DFT results

crystal, space group, system, functional, remark, volume [Å³ per atom]
Cd3Zn3S2Se4, Pm, +1.6% biaxial strain in the (001) plane, Stillinger-Weber (force field), -, 24.6
AgBSe2, I-42d, -, DFT-PBEsol, -, 18.6
Ni3Ti4, "P6/mmm, No. 191", -, DFT (LDA), -, 12.9
perovskite NiKF3, -, -, DFT (r2SCAN), -, 12.7
GaAlSc5N7, "R3m, No. 160", (0001) plane strained biaxially by -0.5%, MACE-MPA-0 (machine-learned potential), -, 10.7
CuPt12Re3, "P4/mmm, No. 123", -, hybrid DFT (HSE06), -, 14.8
ordered NiS0.5Se0.5, "Cmmm, No. 65", -, PET-OMat-S (machine-learned potential), -, 17.4
HgGeSe, "P2_1/m, No. 11", -, DFT (r2SCAN), doubtful: it relaxed to a cell whose proportions differ from the given one's by over 8%, 26.2